vdW-DF-cx predicts that neutral Sr_i in SrLaGa2 (P-1) (32 atoms per supercell, pure elements as reference) (remark: doubtful: it includes the strain energy of another functional's geometry) has a formation energy E_f of 1.6 eV.

revTPSS predicts that neutral Ba_i in BaMg4Ge3 (P4/mmm) (32 atoms per supercell, pure elements as reference) (remark: doubtful: it includes the strain energy of another functional's geometry) has a formation energy E_f of 1.8 eV.

PET-OMat-S (machine-learned potential) predicts that neutral C_i in V5P3 (P6_3/mcm) (supercell size: 32 atoms, chemical potential limit: P-rich) has a formation energy E_f of -1.0 eV.

optPBE-vdW gives neutral Ca_i in BaCaCu2Si2 (P-3m1) (24 atoms per supercell, pure elements as reference) (remark: doubtful: it includes the strain energy of another functional's geometry) a formation energy E_f of 2.9 eV.

optB86b-vdW predicts that neutral V_Ga (site 2 of 3) in Ga3Al3N5P (Pm) (24 atoms per supercell, pure elements as reference) (remark: doubtful: it includes the strain energy of another functional's geometry) has a formation energy E_f of 2.0 eV.

r2SCAN+SOC predicts that a neutral W vacancy (next to 4 Ta and 4 W) in Ta2W3 (R-3m) (35-atom cell, Ta-rich) has a formation energy E_f of 4.2 eV.

r2SCAN+D3(BJ) gives a neutral Tl vacancy in Rb2NaTlF6 (Fm-3m) (40-atom cell, from the pure elements) (remark: doubtful: the cell's symmetry or starting geometry may have kept it from a lower structure) a formation energy E_f of 11.2 eV.

SevenNet-0 (machine-learned potential) gives neutral V_Ni in Zr4CoNi (I422) (24 atoms per supercell, pure elements as reference) a formation energy E_f of 1.6 eV.

r2SCAN gives neutral V_Ge in AuGeAs2 (I-42d) (32 atoms per supercell, pure elements as reference) a formation energy E_f of 2.2 eV.

r2SCAN+SOC predicts that a neutral Ti-on-Ta antisite (site 1 of 2) in TiTaC (R3m) (24-atom cell, from the pure elements) (remark: doubtful: it includes the strain energy of another functional's geometry) has a formation energy E_f of -0.3 eV.

PBEsol gives neutral Rh_Cu (site 2 of 3) in Rh3Cu5 (R-3m) (supercell size: 32 atoms, chemical potential limit: Cu-rich) a formation energy E_f of -0.2 eV.

LDA gives neutral H_i in SiSn (Fmmm) (supercell size: 32 atoms, chemical potential limit: Sn-rich) (remark: doubtful: it includes the strain energy of another functional's geometry) a formation energy E_f of 0.3 eV.

SevenNet-0 (machine-learned potential) predicts that neutral V_Mg (next to 3 Ni and 5 Rh) in Mg4Rh3Ni (R-3m) (32 atoms per supercell, pure elements as reference) has a formation energy E_f of 3.5 eV.

MACE-MPA-0 (machine-learned potential) predicts that neutral V_O (site 4 of 4) in MgTiNb2O8 (C2) (24 atoms per supercell, pure elements as reference) has a formation energy E_f of 4.4 eV.

optB88-vdW gives neutral V_C (site 2 of 2) in Si2CGe (Cmm2) (32 atoms per supercell, pure elements as reference) (remark: doubtful: it includes the strain energy of another functional's geometry) a formation energy E_f of 1.6 eV.

r2SCAN predicts that neutral v_Ga in V6RhGa (Pm-3) (32 atoms per supercell, pure elements as reference) has a formation energy E_f of 4.0 eV.

r2SCAN+D3(BJ) gives a neutral S vacancy in CdHg2S2Se (C2) (24-atom cell, from the pure elements) a formation energy E_f of 1.7 eV.

PBEsol predicts that a neutral Ga-on-As antisite (site 2 of 4) in Ga3PAs2 (Pm) (24-atom cell, from the pure elements) (remark: doubtful) has a formation energy E_f of 1.6 eV.

PBEsol gives neutral V_Pd (site 5 of 5) in ZrPd14In (P4/mmm) (32 atoms per supercell, pure elements as reference) a formation energy E_f of 1.6 eV.

r2SCAN gives neutral Zr_i in Zr7In (Fm-3m) (supercell size: 32 atoms, chemical potential limit: In-rich) a formation energy E_f of 3.1 eV.

r2SCAN gives neutral V_Si (site 3 of 3) in Si3CGe2 (Cm) (36 atoms per supercell, pure elements as reference) a formation energy E_f of 3.3 eV.

MACE-MPA-0 (machine-learned potential) gives neutral V_N in La2MnZnN (P4/mmm) (30 atoms per supercell, pure elements as reference) a formation energy E_f of 3.2 eV.

r2SCAN+D3(BJ)-ATM gives neutral V_As (site 1 of 3) in In3Ga3N2As4 (Cm) (36 atoms per supercell, pure elements as reference) a formation energy E_f of 2.5 eV.

MACE-MPA-0+D3(BJ) (machine-learned potential) predicts that a neutral O vacancy (next to 1 Cu, 2 Ga and 1 Sn) in CuSn2GaO4 (C2/m) (32-atom cell, from the pure elements) has a formation energy E_f of 4.3 eV.